| crystal | space group | theory | Hill shear modulus [GPa] | Young's modulus (Voigt–Reuss–Hill average) [GPa] | elastic stiffness constant C11 [GPa] | elastic stiffness constant C12 [GPa] | elastic stiffness constant C13 [GPa] | elastic stiffness constant C33 [GPa] |
|---|---|---|---|---|---|---|---|---|
| Nb2Ti3Ir | R-3m | SevenNet-0 (machine-learned potential) | 32.77 | 91.88 | 177.2 | 124.5 | 142.3 | 285.8 |